Simulation summary

crystal; space group; theory; result
Cs3CePu2Te6; C2/m; r2SCAN+rVV10; computed band gap 0.3 eV
Rb3Nd2AcSe6; C2/m; r2SCAN+rVV10 shifted to the HSE06 gap; "refractive index at long wavelengths 2.23; electronic permittivity 4.98; refractive index at 589 nm 2.37; birefringence at long wavelengths 0.111; birefringence at 589 nm 0.151; Abbe number 11"